[PW91] spinel In2CdO4, V(Cd) (q = 0) defect, 28-atom simulation cell: net spin moment of the cell = 2 μB, largest spin moment on one atom = 0.470 μB
[PBEsol] LaNi2Si (R-3m), (11-20) surface, 4.0 Å film: surface energy = 1.6 J/m2
[optB88-vdW] alpha-V2O5 (Pmmn, #59), 2D sheet, number of layers: 2: electron affinity = 7.0 eV; vs measured: V2O5 (Pmmn): electron affinity 6.46 eV
[TPSS] Al2GaIn3Sb6 (Cm, #8): calculated widest gap near the Fermi level = 0.297 eV, calculated gap between filled and empty levels = 0.297 eV
[PET-OMat-S (machine-learned potential)] (10-10)-oriented CuAl surface (R-3m, #166), film thickness 5.6 Å: surface energy = 1.1 J/m2
[PBE] GeSiC2 (I-42d), (110) surface, 11.1 Å film, hydrogen-capped: electron affinity = 2.7 eV
[PBE] Mg3SSe2 (P3m1, #156), Sb(S) defect, substitution level 1/4: net spin moment of the cell = 0.997 μB, largest spin moment on one atom = 0.269 μB
[LDA] SnWTeSe3 (C2/m, #12) (remark: doubtful: it includes the strain energy of another functional's geometry): energy of formation = -0.2 eV/atom
[PBEsol] BCT-ZnO, V(O) (q = 0) defect, O-rich chemical potentials, 32 atoms per supercell, biaxial ε∥ = +3% in (001): defect formation energy = 3.9 eV
[r2SCAN] Ag3Cu (Pm-3m, #221): density = 10.12 g/cm³, mean distance to the nearest neighbour = 2.822 Å, mean distance from Ag to its 12 nearest neighbours = 2.822 Å, mean distance from Cu to its 12 nearest neighbours = 2.822 Å
[r2SCAN] rocksalt AgCl, V(Cl) (q = 0) defect, 32-atom simulation cell: mean outward shift of the defect site's first shell of neighbours = -0.707 Å, largest shift of a host atom = 0.707 Å
[HSE06] ordered Na0.5Li0.5H2N (Fdd2, #43): calculated band gap = 3.7 eV
[rVV10] ordered Sn2.5Ge0.5C2 (Cm, #8), V(Sn) (q = 0) defect (site 5 of 5), 30-atom supercell, elemental reference states: defect formation energy = 4.4 eV
[LDA] Rb4CaCd3Cl12 (Im-3m): mean electron mass = 0.34 m_e
[HSE06@PBE] SrZnNF (P4/nmm), (100) surface, 3.7 Å film: ionization energy = 4.0 eV
[PBEsol] TiC2O6 (C222, #21): energy of formation = -1.6 eV/atom